Computed values

crystal, case, functional, remark, ¹⁷O C_Q [MHz]
amorphous InGaO_x (In/Ga = 1/2), "O atom (bonded to 2 In and 2 Ga; 3.02 Å from the defect) at an O vacancy holding one H (charge +1; as H on metal; the missing O was bonded to 1 In and 2 Ga; nearest metals Ga at 1.7 Å, In at 2.0 Å, Ga at 2.6 Å, Ga at 3.3 Å and In at 3.4 Å)", HSE06 on r²SCAN geometries, such values missed their lab check; a learned potential made the glass, 1.40